Compound, Symmetry, Case, Functional, Remark, Mean distance from Si to 4 Si neighbours (for the defect's Si) [Å], Net spin moment [μB]
4H-SiC, P63mc, "Si on C's site, 4H polytype, charge +1, nearly C3v symmetry", DFT (r2SCAN), may depend on the cell's size and k-points, 2.174, 1